{"compound": "galena (lead sulfide)", "system": "H replacing S", "method": "DD-RSH-CAM", "remark": "a further charge may be stable; this method missed its lab check", "highest stable charge state [e]": 1, "minimum stable charge q_min [e]": 0.00}
{"compound": "tetragonal MgSe2Zn", "space_group": "P-4m2, tetragonal", "system": "Pb replacing Mg, chemically ordered alloy", "method": "HSE06", "remark": "a further charge may be stable", "highest stable charge state [e]": 2, "minimum stable charge q_min [e]": 0.00}
{"compound": "cubic Sc2O3", "space_group": "Ia-3", "system": "interstitial Mo", "method": "HSE06", "remark": "a lower state may be missing; a further charge may be stable; this method missed its lab check", "highest stable charge state [e]": 6, "minimum stable charge q_min [e]": 0.00}
{"compound": "triclinic Ge4S3Se", "space_group": "P-1, triclinic", "system": "C replacing S, ordered compound, not a random alloy, Wyckoff site 2i, 3 × Ge at d_avg = 2.43 Å", "method": "HSE06", "remark": "a charge may not be stable; a further charge may be stable", "highest stable charge state [e]": 4}